Formula	Symmetry	Theory	CBM effective mass [mₑ]
barium magnesium tin oxide BaMg₂Sn₂O₇	I4/mmm	DFT (r2SCAN)	0.33
Ag2SeS3	Cc	DFT (r2SCAN)	0.63